First-principles data

We ran RPBE on zinc-blende CuCl (F-43m) (started as zinc blende) and found that its polycrystalline transverse sound velocity is 1.663 km/s and its Debye temperature derived from elastic moduli is 201.0 K. Experimentally, it has a transverse speed of sound of 1.456 km/s (zincblende, Hill average from single-crystal stiffnesses, ultrasonic pulse) and a Debye temperature of 240 K (sphalerite, 300 K).
We ran GGA-PBEsol on Ge₂Si (C2/m, No. 12) and found that its polycrystalline transverse sound velocity is 3.501 km/s and its Debye temperature derived from elastic moduli is 411.9 K.
When B₃As₂Sb (Imm2, No. 44) is calculated with GGA-PBE, the polycrystalline transverse sound velocity is 4.431 km/s and the Debye temperature derived from elastic moduli is 583.0 K.
When TiNbN2 (Pmm2) is calculated with GGA-PBEsol, the polycrystalline transverse sound velocity is 5.189 km/s and the Debye temperature derived from elastic moduli is 793.0 K.
When Zn₃Mn (Pm-3m, No. 221) is calculated with GGA-PBEsol (remark: not the ground state), the polycrystalline transverse sound velocity is 2.736 km/s and the Debye temperature derived from elastic moduli is 384.6 K.
When bcc antimony is calculated with GGA-PBE, the polycrystalline transverse sound velocity is 1.650 km/s and the Debye temperature derived from elastic moduli is 181.9 K. In experiments on Sb (rhombohedral, R-3m), the Debye temperature is 211 K. In experiments on Sb (α-As type, R-3m), the transverse speed of sound is 1800 m/s.
When CuNi2O3 (Cmcm) is calculated with MACE-MPA-0 (machine-learned potential) (remark: doubtful: it relaxed to a cell whose proportions differ from the given one's by over 8%), the polycrystalline transverse sound velocity is 3.521 km/s and the Debye temperature derived from elastic moduli is 553.5 K.
We ran GGA-PBEsol on Mo₂Nb (Fmmm, No. 69) and found that its polycrystalline transverse sound velocity is 3.248 km/s and its Debye temperature derived from elastic moduli is 429.8 K.